BaPdInZn2 in I4mm by SG4 → density of states within about 0.2 eV of the Fermi energy 0.570 states/eV per atom
Nb2W in I4/mmm by LDA → density of states within about 0.2 eV of the Fermi energy 0.893 states/eV per atom, avg. Fermi velocity v_F 5.634 10⁵ m/s
Hf₂GaSb₃ in P4̄m2 by HSE06 → density of states within about 0.2 eV of the Fermi energy 0.289 states/eV per atom
TaW3Mo4 in Pmmm, +1.5% biaxial strain in the (100) plane, other dimensions held by HSE06 → density of states within about 0.2 eV of the Fermi energy 0.407 states/eV per atom, total energy per atom referenced to zero strain 15.20 meV/atom, mean in-plane normal stress in the tension-positive convention 9.987 GPa
beta-ditantalum hydride by HSE06 → density of states within about 0.2 eV of the Fermi energy 0.372 states/eV per atom, avg. Fermi velocity v_F 6.449 10⁵ m/s
MnRh₂Ga in Fm3̄m, +0.75% uniaxial strain along [001] by GGA-PBEsol → density of states within about 0.2 eV of the Fermi energy 0.625 states/eV per atom, avg. Fermi velocity v_F 2.179 10⁵ m/s, spin polarisation in the vicinity of the Fermi level 86.69 %, maximum site-projected spin moment 3.412 μ_B, total energy per atom referenced to zero strain 0.448 meV/atom, uniaxial stress (tension positive) 1.354 GPa
MoCd₄ in Im3̄m, on the lattice of MoIn4 by HSE06 → density of states within about 0.2 eV of the Fermi energy 0.349 states/eV per atom, spin polarisation in the vicinity of the Fermi level -72.10 %, maximum site-projected spin moment 2.864 μ_B
YScCuAg in P4mm by LDA → density of states within about 0.2 eV of the Fermi energy 0.737 states/eV per atom, avg. Fermi velocity v_F 3.864 10⁵ m/s